Within GGA-PBEsol, CaCu2Zn2 (I4/mmm) is found to have a B_0 of 74 GPa.
Ru2Ni6Si3Ge (Pm) was studied in PET-OMat-S (machine-learned potential), where its B_0 equals 201 GPa.
Ca2AgIn (Fm-3m) was studied in MACE-MPA-0 (machine-learned potential), where its B_0 equals 31 GPa.
Within PET-OMat-S (machine-learned potential), HfZr5In4 (P4/mmm) is found to have a B_0 of 91 GPa.
Within GGA-PBEsol, HfAg3 (P4/nmm, tetragonal) is found to have a B_0 of 120 GPa.
Y2Sc6Sb3As5 (Imm2, orthorhombic) was studied in SevenNet-l3i5 (machine-learned potential), where its B_0 equals 71 GPa.
In3GaP2Sb2 (Amm2) was studied in r²SCAN, where its B_0 equals 56 GPa.
MgFeIr2 (Fm-3m, cubic) was studied in r²SCAN, where its B_0 equals 210 GPa.
Within GGA-PBEsol, CaPdAl2Ge (Fmm2, orthorhombic) is found to have a B_0 of 87 GPa.
Within MACE-MPA-0 (machine-learned potential), Ni3Pt (P6_3/mmc, hexagonal) is found to have a B_0 of 206 GPa.
GaAl3As2PBi (Cm, monoclinic) was studied in GGA-PBEsol, where its B_0 equals 65 GPa.
Ca2PtO4 (Pbam) was studied in GGA-PBEsol, where its B_0 equals 128 GPa.
Within SevenNet-0 (machine-learned potential), LiCu3AgZn4 (Imm2, orthorhombic) is found to have a B_0 of 77 GPa.
AlPSiS (P3m1) was studied in PET-OMat-S+D3(BJ) (machine-learned potential), where its B_0 equals 42 GPa.
SrCaPtAl (R3m, rhombohedral) was studied in GGA-PBEsol, where its B_0 equals 28 GPa.
La3Pt2In3 (P-62m) was studied in GGA-PBEsol, where its B_0 equals 77 GPa.
Within GGA-PBEsol, Mg2Ta4Se3S5 (Pm) is found to have a B_0 of 88 GPa.
CoPtNi3Al3 (P4mm, tetragonal) was studied in PET-OMat-S (machine-learned potential), where its B_0 equals 177 GPa.
BZrN2Cl (I-4m2, tetragonal) was studied in PET-MAD-S 1.6 (machine-learned potential), where its B_0 equals 146 GPa.
ScPdCu4 (F-43m, cubic) was studied in PET-OMat-S (machine-learned potential), where its B_0 equals 127 GPa.
Within GGA-PBEsol, Ni3Sn2Sb (Cmcm, orthorhombic) is found to have a B_0 of 131 GPa.
SrCaNiZn (R3m, rhombohedral) was studied in MACE-MPA-0 (machine-learned potential), where its B_0 equals 26 GPa.
Sr2Ca4La (P3m1, trigonal) was studied in GGA-PBEsol, where its B_0 equals 17 GPa.
Ca2PtAs2 (C2/m) was studied in PET-OMat-S (machine-learned potential), where its B_0 equals 60 GPa.
Ti4AgZn (P4/mmm, tetragonal) was studied in GGA-PBEsol, where its B_0 equals 125 GPa.
CrPd4 (I4/m, tetragonal) was studied in r²SCAN (remark: not the ground state), where its B_0 equals 169 GPa.
Within GGA-PBEsol, TiAuZn2 (Fm-3m) is found to have a B_0 of 142 GPa.
Within r²SCAN, CdC2N2S2 (C2/c) is found to have a B_0 of 16 GPa.
Within PET-OMat-S (machine-learned potential), MgPb3S2Se2 (R-3m) is found to have a B_0 of 52 GPa.
ZrTiCo2Ge2 (Pmn2_1, orthorhombic) was studied in PET-OMat-S (machine-learned potential), where its B_0 equals 153 GPa.
Cs2KIrH6 (Fm-3m, cubic) was studied in PET-MAD-S 1.6 (machine-learned potential), where its B_0 equals 23 GPa.
BaPtAuBi2 (P2_1/m, monoclinic) was studied in PET-OMAD-S (machine-learned potential), where its B_0 equals 69 GPa.